Computed values

When MoO2Cl2 adsorbed on a full inhibitor layer of 1,2,4-triazole (bound by triazole → C2H3N3*; 2.6 per nm²) on clean Mo(110) (surface cell area 1.54 nm²) is calculated with transition-state theory on rev-vdW-DF2//r²SCAN+rVV10 (remark: not checked against measurements; with estimated vibrations), the k_B T² d ln k_des/dT for molecular desorption at 400 °C is 2.35 eV, the log10 of the molecular desorption rate constant in s⁻¹ at 250 °C is -4.5, the log10 of the molecular desorption rate constant in s⁻¹ at 400 °C is 0.6 and the log10 of the molecular desorption rate constant in s⁻¹ at 550 °C is 3.8. We ran transition-state theory on optB88-vdW//r²SCAN+rVV10 on tetrakis(dimethylamido)zirconium adsorbed on a full inhibitor layer of acetylacetone (enol) (bound by Hacac → C5H7O2* + ½ H2; 2.7 per nm²), less one molecule per cell, on clean Cu(111) (surface cell area 1.48 nm²) (remark: not checked against measurements; the inhibitors move aside, over an unknown barrier; with estimated vibrations) and found that its log10 of the molecular desorption rate constant in s⁻¹ at 150 °C is 11.8. We ran HISS on oxygen vacancy near the a-SiO2/a-InGaZnO4 interface (6.3 Å into the amorphous InGaZnO4 from interface 2, total charge +2, reaction: H in the O vacancy + H on a nearby anion → the vacancy + H2) (remark: one path at one site in one model; the end is hardly a minimum; not checked against measurements) and found that its activation energy for the reverse reaction, E_a,r is 0.06 eV. When DB_As + F (As back-bonded to 2 Ga and 1 In) near the Al2O3/In0.5Ga0.5As(110) interface (0.6 Å inside In0.5Ga0.5As from interface 1, the top In0.5Ga0.5As (110) surface capped by Al2O3) is calculated with HSE06 (remark: one site in one model; the defect moves or rebonds away from this site; the site was built around H, so may be tight; a lower structure may be missing; the passivant doesn't stay bonded at the defect; not checked against measurements), the binding energy (positive if bound) relative to interstitial F 8.0 Å into the In0.5Ga0.5As (Fermi level at the VBM of In0.5Ga0.5As) is 1.96 eV, the binding energy (positive if bound) relative to interstitial F 8.0 Å into the In0.5Ga0.5As (Fermi level at mid-gap of In0.5Ga0.5As) is 1.87 eV and the binding energy (positive if bound) relative to interstitial F 8.0 Å into the In0.5Ga0.5As (Fermi level at the CBM of In0.5Ga0.5As) is 1.87 eV. When orthorhombic La3Al11 [Immm, no. 71] (r2SCAN-optimized geometry with lattice parameters a < b < c) is calculated with r²SCAN with spin–orbit coupling, the v_F (Fermi-surface average) is 6.53 ×10⁵ m/s. When the metathesis reaction MoOF4 + Al(CH3)3 → MoO(CH3)F3 + Al(CH3)2F in the gas phase is calculated with PW6B95-D3(BJ)//ωB97X-D3(BJ) (remark: not checked against measurements), the singlet TS enthalpy at 298 K with respect to the isolated reactants (step 2 of 2) is -65.2 kJ/mol. We ran rev-vdW-DF2 on an adlayer of CH3O on Al/Ir-terminated IrAl(110) (1.02 nm² cell) (remark: not checked against measurements; the surface itself rearranges; at best metastable in rev-vdW-DF2; may be far too high, as forms that rebuild the surface were set aside) and found that its Ē_f per adsorbate (θ = 12.7 nm⁻², zero of energy: CH4(g), H2O(g), H2(g)) is 1.01 eV. We ran one-shot HSE06 on r²SCAN+rVV10 orbitals and geometries on a free-standing (100) film of 6 cation layers cut from rutile (P42/mnm) SnO2 (bare) (remark: this method missed its lab check; the k-mesh can miss a band edge) and found that its ionisation energy I from bulk E_v (mean of top and bottom faces) is 9.23 eV. We ran r²SCAN + harmonic transition-state theory on N migration by the interstitial mechanism in NiSi [Pnma] (in the slowest direction, along [010]) (remark: not checked against measurements; one hop wasn't confirmed by a DFT saddle, so a barrier may be higher; reaching this path from the most stable site may cost more) and found that its log₁₀[D(100 °C)/(m² s⁻¹)] is -21.3, its log₁₀[D(400 °C)/(m² s⁻¹)] is -14.6, its log₁₀[D(800 °C)/(m² s⁻¹)] is -11.4, its effective activation energy of diffusivity, −k_B d(ln D)/d(1/T), at 400 °C is 1.12 eV and its log₁₀[D₀/(m² s⁻¹)] at 400 °C is -6.2. When a shorted capacitor of wurtzite Al0.75Y0.25N (0001) between Nb-ended NbN(111) electrodes (8 cation planes thick, ordered alloy with zigzag chains of the rarer cation, rock-salt NbN strained to fit the film, abrupt single-domain model, at the interface that the polarization points toward) is calculated with r²SCAN+rVV10 (remark: not checked against measurements; the electrode is strained by up to 7.4%; an electrode reconstructed), the areal density of Al(film)–Nb(electrode) contacts is 24.2 per nm², the d_min(Al_film–Nb_electrode) is 2.97 Å, the average length of interfacial contacts between Al atoms of the film and Nb atoms of the electrode is 3.14 Å, the areal density of Y(film)–Nb(electrode) contacts is 8.1 per nm², the d_min(Y_film–Nb_electrode) is 3.26 Å and the average length of interfacial contacts between Y atoms of the film and Nb atoms of the electrode is 3.28 Å. We ran rev-vdW-DF2//r²SCAN+rVV10 on the reaction HfCp(NMe2)3 → Hf(C5H5)(NMe2)2* + NMe2* (HfCp(NMe2)3 = (cyclopentadienyl)tris(dimethylamido)hafnium) on amorphous WO3 with an OH density of 4.1 nm⁻², as a model of native W oxide (surface cell area 1.46 nm²) (remark: not checked against measurements; one patch of a glass that a learned potential made) and found that its final-state energy with products adsorbed, relative to reactants at infinite separation is -1.57 eV. When the gas-phase dissociative ionization e⁻ + RhMeCl → RhCl + CH3⁺ + 2 e⁻ is calculated with CCSD(T)//ωB97X-D3(BJ) (remark: not checked against measurements), the minimum energy thermochemically required for the reaction at 0 K is 12.02 eV.